First-principles data

## LaCoP [I41md], -0.8% biaxial strain in the (001) plane
PET-OMat-S (machine-learned potential) results
lowest zone-centre optic mode frequency (negative when imaginary): 85.40 cm⁻¹

## Cd3SeTe2 [Imm2]
PET-OMAD-S+D3(BJ) (machine-learned potential) results
E_f: -0.33 eV per atom